Formula, Symmetry, Theory, Result
SrCu2F11, "I4/mcm, #140", HSE, magnitude of the largest F magnetic moment within atomic spheres 0.50 μB; magnitude of the largest Cu magnetic moment within atomic spheres 0.27 μB
BaCuF6, "P-1, #2", HSE, magnitude of the largest Cu magnetic moment within atomic spheres 0.55 μB; magnitude of the largest F magnetic moment within atomic spheres 0.20 μB